Simulation summary

SrGdAl3O7 [Cmm2] by r2SCAN => 2p-projected electron count per O site in the occupied bands 5.2, occupied O 2p band centre relative to the VBM -1.81 eV
CaMg2Au2 [I4/mmm, no. 139] by r2SCAN => 5d-projected electron count per Au site in the occupied bands 9.8, occupied Au 5d band centre relative to E_F -5.02 eV
C4H16As2N2O8 [P2_1/c, no. 14] by r2SCAN+rVV10 => 4p-projected electron count per As site in the occupied bands 1.2, occupied As 4p band centre relative to the VBM -4.29 eV, 2p-projected electron count per O site in the occupied bands 5.0, occupied O 2p band centre relative to the VBM -2.12 eV, 2p-projected electron count per N site in the occupied bands 3.7, occupied N 2p band centre relative to the VBM -6.18 eV
Ni2AsTe2 [P6_3/mmc, no. 194] by r2SCAN+rVV10 => 5s-projected electron count per Te site in the occupied bands 1.9, occupied Te 5s band centre relative to E_F -11.68 eV, 5p-projected electron count per Te site in the occupied bands 4.2, occupied Te 5p band centre relative to E_F -3.46 eV
Tl3CeSc2S6 [C2/m, no. 12] by r2SCAN+rVV10 => 3d-projected electron count per Sc site in the occupied bands 1.6, 3p-projected electron count per S site in the occupied bands 4.7, occupied S 3p band centre relative to the VBM -3.52 eV
Ga(NH3)3F3 [P2_1/c, no. 14] by r2SCAN+rVV10 => 4s-projected electron count per Ga site in the occupied bands 0.6, occupied Ga 4s band centre relative to the VBM -5.46 eV, 4p-projected electron count per Ga site in the occupied bands 0.7, occupied Ga 4p band centre relative to the VBM -3.05 eV, 2p-projected electron count per N site in the occupied bands 4.3, occupied N 2p band centre relative to the VBM -4.25 eV
Ag2Pd(NO2)4 [P2_1/c, no. 14] by r2SCAN => 4d-projected electron count per Ag site in the occupied bands 9.9, occupied Ag 4d band centre relative to the VBM -1.48 eV, 4d-projected electron count per Pd site in the occupied bands 8.8, occupied Pd 4d band centre relative to the VBM -2.37 eV, 2p-projected electron count per N site in the occupied bands 2.5, occupied N 2p band centre relative to the VBM -7.78 eV
Ca3Zn3Al2 [Pnma, no. 62] by r2SCAN => 3d-projected electron count per Zn site in the occupied bands 10, occupied Zn 3d band centre relative to E_F -7.39 eV, 3p-projected electron count per Al site in the occupied bands 3.5, occupied Al 3p band centre relative to E_F -2.20 eV